{"compound": "CaPb2O3", "space_group": "Pnma", "method": "Boltzmann equation in r²SCAN", "coherence fraction κ_C/(κ_P + κ_C) at 300 K from r2SCAN BTE calculations [%]": 6.19, "ratio of κ_L in the most conductive direction to that in the least conductive at 300 K (Boltzmann transport, r²SCAN)": 4.06, "minimum principal component of κ_ph(300 K) from the BTE at the r²SCAN level [W m⁻¹ K⁻¹]": 1.77, "mean relative phonon linewidth at 300 K (BTE, r2SCAN) [%]": 2.44, "Tr(κ_L)/3 at 300 K from DFT (r2SCAN) and the Boltzmann transport equation [W m⁻¹ K⁻¹]": 3.71}
{"compound": "V-phase Ni4Nb4Si7", "method": "r²SCAN, for the best-conducting or the mean polarisation", "remark": "above a zero of ε1 at 0.31 eV that is too damped to count", "E_pl of the lowest plasmon mode (best-conducting or average polarization) [eV]": 20.62}
{"compound": "ThLa2Se5", "space_group": "Pnma", "method": "r2SCAN", "lattice thermal conductivity along the a axis at 300 K from the Boltzmann transport equation with r2SCAN [W m⁻¹ K⁻¹]": 1.40, "BTE-calculated b-direction phonon thermal conductivity κ_ph at 300 K in r2SCAN [W m⁻¹ K⁻¹]": 1.74, "phonon thermal conductivity along the c axis at 300 K from r2SCAN Boltzmann transport calculations [W m⁻¹ K⁻¹]": 1.61, "phonon MFP at 50% of cumulative κ_L at 300 K from the Boltzmann transport equation with r2SCAN [nm]": 23.3, "r2SCAN-BTE orientationally averaged lattice thermal conductivity at 300 K in the isotopically pure limit [W m⁻¹ K⁻¹]": 1.60, "Γ_4ph/Γ_total of heat-carrying phonons at 300 K (r2SCAN, BTE) [%]": 4.9}
{"compound": "RbCO2N3", "space_group": "Pm", "method": "G0W0 from r²SCAN (with r²SCAN's spin-orbit coupling added)", "calculated E_g^dir (G0W0+SOC) [eV]": 7.75, "calculated minimum direct gap minus fundamental gap from G0W0 with spin-orbit coupling [eV]": 0.42}
{"compound": "L12 Al3Zr", "space_group": "Pm-3m", "method": "r2SCAN", "bulk elastic modulus [GPa]": 111}
{"compound": "AuHgCuSiS4", "space_group": "I-4", "method": "HSE06", "calculated electronic band gap [eV]": 1.13}
{"compound": "Ni2InO4", "space_group": "Fd-3m", "method": "r2SCAN", "net spin moment [μB/atom]": 0.43}
{"compound": "U2Fe3Si", "space_group": "P63/mmc", "method": "r2SCAN", "formation enthalpy [eV atom⁻¹]": -0.22}
{"compound": "MgTb2S4", "space_group": "I-42d", "method": "HSE06", "remark": "4f levels left out", "calculated electronic band gap [eV]": 3.13}
{"compound": "rock-salt ZrN", "method": "linear response in r²SCAN", "electron-phonon coupling constant λ": 0.84, "observed": "electron–phonon coupling constant 0.67"}
{"compound": "YbB12", "space_group": "Fm-3m", "method": "r2SCAN", "net spin moment [μB/atom]": 0.00}
{"compound": "RuCr2", "space_group": "Fd-3m", "method": "PBEsol", "formation enthalpy [eV atom⁻¹]": 0.04}
{"compound": "anti-K2NiF4-type Ca4Sb2O", "method": "Boltzmann equation in r²SCAN", "mean relative phonon linewidth at 300 K (BTE, r2SCAN) [%]": 30.87}
{"compound": "SnCdNa2S4", "space_group": "I-4", "method": "r2SCAN", "mass per unit volume [g cm⁻³]": 3.15, "energy relative to competing phases [meV per atom]": 27, "atomization energy per atom [eV atom⁻¹]": 3.24}
{"compound": "SrCuBi", "space_group": "P63/mmc", "method": "PBEsol", "bulk elastic modulus [GPa]": 47}
{"compound": "ZrSi2O6", "space_group": "C2/c", "method": "r2SCAN", "lattice thermal conductivity along the a axis at 600 K from the Boltzmann transport equation with r2SCAN [W m⁻¹ K⁻¹]": 3.83, "BTE-calculated b-direction phonon thermal conductivity κ_ph at 600 K in r2SCAN [W m⁻¹ K⁻¹]": 3.77, "phonon thermal conductivity along the c axis at 600 K from r2SCAN Boltzmann transport calculations [W m⁻¹ K⁻¹]": 5.98, "phonon MFP at 50% of cumulative κ_L at 600 K from the Boltzmann transport equation with r2SCAN [nm]": 12.3, "r2SCAN-BTE orientationally averaged lattice thermal conductivity at 600 K in the isotopically pure limit [W m⁻¹ K⁻¹]": 4.45, "Γ_4ph/Γ_total of heat-carrying phonons at 600 K (r2SCAN, BTE) [%]": 22.8}